{"formula": "tetragonal NbSi2Ta2", "sg": "P4/mbm", "xc": "r2SCAN", "near-Fermi-level density of states (DOS, window half-width ≈ 0.4 eV) [states/eV per atom]": 0.512, "Hill-averaged shear modulus GH [GPa]": 122.5, "isotropic Young's modulus in the Voigt–Reuss–Hill (VRH) scheme [GPa]": 309.4, "elastic stiffness coefficient c11 [GPa]": 373.3, "elastic stiffness coefficient c12 [GPa]": 150.6, "elastic stiffness coefficient c13 [GPa]": 147.7}
{"formula": "cubic InPd3", "sg": "Pm-3m", "xc": "AM05", "near-Fermi-level density of states (DOS, window half-width ≈ 0.4 eV) [states/eV per atom]": 0.797}
{"formula": "monoclinic Ge8Mo3Ti", "sg": "Pm", "xc": "rVV10", "near-Fermi-level density of states (DOS, window half-width ≈ 0.4 eV) [states/eV per atom]": 0.421}
{"formula": "TaZn3", "sg": "P4/mmm", "xc": "r2SCAN+SOC", "near-Fermi-level density of states (DOS, window half-width ≈ 0.4 eV) [states/eV per atom]": 0.240}
{"formula": "Mg3ZrIr4", "sg": "Im-3m", "case": "neutral Zr vacancy, 32-atom cell", "xc": "mBEEF", "remark": "doubtful: the average over energy may be far from the value at the Fermi level itself, and can even change the other way", "near-Fermi-level density of states (DOS, window half-width ≈ 0.4 eV) [states/eV per atom]": 0.620}
{"formula": "monoclinic Ge4Si3Sn5", "sg": "Cm", "case": "Tl at the Sn position (Tl_Sn) (next to 1 Ge and 3 Sn), substituted fraction x = 1/15", "xc": "LDA", "near-Fermi-level density of states (DOS, window half-width ≈ 0.4 eV) [states/eV per atom]": 0.195}
{"formula": "hexagonal La5Pb3S", "sg": "P63/mcm", "case": "neutral interstitial N (N_i), calculated in a cell of 36 atoms", "xc": "HSEsol", "near-Fermi-level density of states (DOS, window half-width ≈ 0.4 eV) [states/eV per atom]": 0.430}
{"formula": "Fe8InGaAl6", "sg": "Fmmm", "xc": "MS1", "remark": "doubtful: the cells may be in different spin or electronic states, so their differences needn't come from the stated change", "near-Fermi-level density of states (DOS, window half-width ≈ 0.4 eV) [states/eV per atom]": 0.471, "spin polarization near EF [%]": -42.98, "highest spin magnetic moment among all atomic sites [Bohr magnetons]": 1.116}
{"formula": "rhombohedral GaRh2Sc4", "sg": "R-3m", "xc": "r2SCAN", "near-Fermi-level density of states (DOS, window half-width ≈ 0.4 eV) [states/eV per atom]": 0.549}
{"formula": "trigonal GeSnTe3", "sg": "P-31m", "xc": "rev-vdW-DF2", "near-Fermi-level density of states (DOS, window half-width ≈ 0.4 eV) [states/eV per atom]": 0.364}
{"formula": "triclinic Au8Ba3Sn3", "sg": "P-1", "case": "As at the Sn position (As_Sn) (5-fold site), substituted fraction x = 1/6", "xc": "LDA", "near-Fermi-level density of states (DOS, window half-width ≈ 0.4 eV) [states/eV per atom]": 0.403}
{"formula": "tetragonal Ba2Bi", "sg": "I4/mmm", "case": "Pb at the Bi position (Pb_Bi), substituted fraction x = 1/10", "xc": "r2SCAN+SOC", "remark": "doubtful: the average over energy may be far from the value at the Fermi level itself, and can even change the other way", "near-Fermi-level density of states (DOS, window half-width ≈ 0.4 eV) [states/eV per atom]": 0.470}
{"formula": "orthorhombic AuIn8Y2", "sg": "Cmmm", "case": "La at the Y position (La_Y), substituted fraction x = 1/6", "xc": "r2SCAN", "near-Fermi-level density of states (DOS, window half-width ≈ 0.4 eV) [states/eV per atom]": 0.397}
{"formula": "matlockite-type CeClO", "case": "neutral interstitial Li (Li_i), calculated in a cell of 24 atoms", "xc": "r2SCAN", "remark": "doubtful: the cells may be in different spin or electronic states, so their differences needn't come from the stated change", "near-Fermi-level density of states (DOS, window half-width ≈ 0.4 eV) [states/eV per atom]": 0.518, "spin polarization near EF [%]": 95.33}
{"formula": "orthorhombic MoNi5", "sg": "Cmmm", "case": "Pd at the Ni position (Pd_Ni) (site 3 of 3), substituted fraction x = 1/30", "xc": "HSE06", "near-Fermi-level density of states (DOS, window half-width ≈ 0.4 eV) [states/eV per atom]": 0.546}
{"formula": "tetragonal Mg2Ni9V", "sg": "P4/mmm", "xc": "PBEsol", "remark": "doubtful: the average over energy may be far from the value at the Fermi level itself, and can even change the other way", "near-Fermi-level density of states (DOS, window half-width ≈ 0.4 eV) [states/eV per atom]": 0.988, "spin polarization near EF [%]": -28.59}
{"formula": "trigonal C6Nb2Si3W", "sg": "P3m1", "case": "neutral Nb-on-W antisite defect (Nb_W), calculated in a cell of 48 atoms", "xc": "HSEsol", "near-Fermi-level density of states (DOS, window half-width ≈ 0.4 eV) [states/eV per atom]": 0.183}
{"formula": "CGaTi2 MAX phase", "case": "Pt at the Ti position (Pt_Ti), substituted fraction x = 1/16", "xc": "HSE06", "near-Fermi-level density of states (DOS, window half-width ≈ 0.4 eV) [states/eV per atom]": 0.295}
{"formula": "cubic Ga2OSc6", "sg": "Fm-3m", "xc": "HSE06", "near-Fermi-level density of states (DOS, window half-width ≈ 0.4 eV) [states/eV per atom]": 0.801, "Hill-averaged shear modulus GH [GPa]": 44.42, "isotropic Young's modulus in the Voigt–Reuss–Hill (VRH) scheme [GPa]": 113.6, "elastic stiffness coefficient c11 [GPa]": 128.7, "elastic stiffness coefficient c12 [GPa]": 64.16, "elastic stiffness coefficient c44 [GPa]": 55.02}
{"formula": "cubic Co7Ge6Zr4", "sg": "Im-3m", "case": "neutral Ge-on-Co antisite defect (Ge_Co) (6-fold site), calculated in a cell of 34 atoms", "xc": "LDA", "near-Fermi-level density of states (DOS, window half-width ≈ 0.4 eV) [states/eV per atom]": 0.730}
{"formula": "tetragonal Co2YZr", "sg": "P4/mmm", "case": "Ca at the Y position (Ca_Y), substituted fraction x = 1/8", "xc": "r2SCAN+rVV10", "near-Fermi-level density of states (DOS, window half-width ≈ 0.4 eV) [states/eV per atom]": 0.464, "spin polarization near EF [%]": 31.64, "total spin moment ms of the cell [Bohr magnetons]": 10.03, "highest spin magnetic moment among all atomic sites [Bohr magnetons]": 1.307}
{"formula": "cubic TiV3", "sg": "Fm-3m", "case": "Hf at the Ti position (Hf_Ti), substituted fraction x = 1/8", "xc": "HSE06", "near-Fermi-level density of states (DOS, window half-width ≈ 0.4 eV) [states/eV per atom]": 1.284}
{"formula": "HfTa2MoC4", "sg": "I-4m2", "case": "Sn substituting for Ta (site 1 of 2), 6.25% Sn", "xc": "r2SCAN+rVV10+SOC", "near-Fermi-level density of states (DOS, window half-width ≈ 0.4 eV) [states/eV per atom]": 0.334}
{"formula": "cubic PdSe2", "sg": "Pa-3", "xc": "LDA", "near-Fermi-level density of states (DOS, window half-width ≈ 0.4 eV) [states/eV per atom]": 0.565}
{"formula": "NiCu", "sg": "R-3m", "xc": "PBEsol", "near-Fermi-level density of states (DOS, window half-width ≈ 0.4 eV) [states/eV per atom]": 1.053, "spin polarization near EF [%]": -39.83, "highest spin magnetic moment among all atomic sites [Bohr magnetons]": 0.448}
{"formula": "trigonal AlCuLu", "sg": "P31m", "case": "neutral Al-on-Lu antisite defect (Al_Lu), calculated in a cell of 27 atoms", "xc": "AM05", "near-Fermi-level density of states (DOS, window half-width ≈ 0.4 eV) [states/eV per atom]": 0.482}
{"formula": "monoclinic Ca5In2", "sg": "C2/c", "case": "Hg at the In position (Hg_In), substituted fraction x = 1/8", "xc": "LDA", "near-Fermi-level density of states (DOS, window half-width ≈ 0.4 eV) [states/eV per atom]": 0.751}
{"formula": "tetragonal Al3Ru2", "sg": "I4/mmm", "case": "Pt at the Al position (Pt_Al) (next to 6 Al and 8 Ru), 16.7% Pt doping", "xc": "PBEsol", "near-Fermi-level density of states (DOS, window half-width ≈ 0.4 eV) [states/eV per atom]": 0.430}
{"formula": "cubic FeNbRu2", "sg": "Fm-3m", "case": "neutral Nb-on-Ru antisite defect (Nb_Ru), calculated in a cell of 32 atoms", "xc": "r2SCAN", "near-Fermi-level density of states (DOS, window half-width ≈ 0.4 eV) [states/eV per atom]": 0.524, "spin polarization near EF [%]": -13.12, "total spin moment ms of the cell [Bohr magnetons]": 35.34, "highest spin magnetic moment among all atomic sites [Bohr magnetons]": 3.387}
{"formula": "Ti2Nb2C3N", "sg": "R-3m", "case": "Pb substituting for Ti, 1 in 8", "xc": "r2SCAN", "near-Fermi-level density of states (DOS, window half-width ≈ 0.4 eV) [states/eV per atom]": 0.358}
{"formula": "rhombohedral CSc3", "sg": "R-3m", "case": "neutral Sc vacancy defect (Vac_Sc) (3-fold site), calculated in a cell of 36 atoms", "xc": "vdW-DF2", "near-Fermi-level density of states (DOS, window half-width ≈ 0.4 eV) [states/eV per atom]": 1.165}
{"formula": "orthorhombic C2GeSi9", "sg": "Pmm2", "case": "Pb at the Si position (Pb_Si) (site 2 of 9), substituted fraction x = 1/36", "xc": "PBEsol", "near-Fermi-level density of states (DOS, window half-width ≈ 0.4 eV) [states/eV per atom]": 0.084}